DFT results

Crystal, Space group, Functional, Result
Yb2MgF6, Cmce, DFT (r2SCAN), density ρ 7.02 g/cm³; E_coh 5.12 eV per atom; D(EF) 0.179 per eV per atom
Zn3In2O4, P-3m1, DFT (r2SCAN), density ρ 6.29 g/cm³; ΔE vs. competing phases 44 meV per atom; E_coh 3.68 eV per atom; D(EF) 0.07 per eV per atom
ScNbFe3Ge, P63mc, DFT (r2SCAN), density ρ 7.33 g/cm³; ΔE vs. competing phases 78 meV per atom; E_coh 5.01 eV per atom; D(EF) 0.70 per eV per atom
Ba2NiZn2P3, P63/mmc, DFT (r2SCAN), density ρ 5.24 g/cm³; ΔE vs. competing phases 97 meV per atom; E_coh 3.54 eV per atom; D(EF) 0.32 per eV per atom